BaZnGe3 (I4mm), (101) surface by r²SCAN -> surface energy per unit area 0.6 J/m2
Y5Ge2Te2 (Cmce) by r²SCAN -> median-to-maximum ratio of the plasma frequencies along the three principal axes 0.98, solar absorptance of a flat surface 56 %, daylight transmittance at a film thickness of 200 nm 0.00 %, −ε′/ε″ (555 nm) 0.00, R(555 nm) 38 %, difference in %R between polarizations (λ = 555 nm) 3 points
MnSn4 (Im-3m) by r²SCAN -> mass per unit volume 6.79 g/cc, E_hull (compound itself excluded from the hull) 106 meV per atom, cohesive energy 3.17 eV per atom, density of states at the Fermi level 0.41 per eV per atom
cubic ReO3 (Pm-3m) by GGA-PBEsol -> logarithmically averaged phonon energy ħω_log 47.9 meV, λ_ep⟨(ħω)²⟩ 831 meV²